Simulation summary

(100)-oriented Ag7Pd5 surface (C2/m, monoclinic), film thickness 12.9 Å by optPBE-vdW → work function 5.07 eV
(100)-oriented Ag3Co5 surface (Imm2, orthorhombic), film thickness 6.6 Å by DFT-PBEsol → work function 4.44 eV
(100)-oriented Al5Ni2TaTi2 surface (P4/mbm, tetragonal), film thickness 8.6 Å by HSE12s → work function 4.02 eV
TiVAl2 (P4/mmm), (110) surface, 9.6 Å film by DFT (LDA) → work function 4.00 eV
(0001)-oriented Al4Ni2Co surface (R-3m, rhombohedral), film thickness 12.9 Å by r2SCAN+rVV10 → work function 4.41 eV
(010)-oriented InPd2 surface (Pnma, orthorhombic), film thickness 6.3 Å by DFT-HSE06 (remark: doubtful) → work function 4.45 eV
Hf5Te4 (I4/m), (101) surface, 14.1 Å film by SOGGA → work function 3.67 eV
(110)-oriented B2 AlOs surface, film thickness 12.7 Å by DFT-HSE06 → work function 4.92 eV
Pt7Sn3 (C2/m), (100) surface, 7.6 Å film by DFT-HSE06 → work function 4.64 eV
(110)-oriented PtIr5 surface (P4/mmm, tetragonal), film thickness 7.7 Å by r2SCAN+SOC → work function 5.62 eV
(11-20)-oriented CuAg6 surface (R-3, rhombohedral), film thickness 7.5 Å by DFT (LDA) → work function 4.32 eV
(100)-oriented NbTaTi surface (I4mm, tetragonal), film thickness 4.9 Å by DFT-r2SCAN → work function 3.55 eV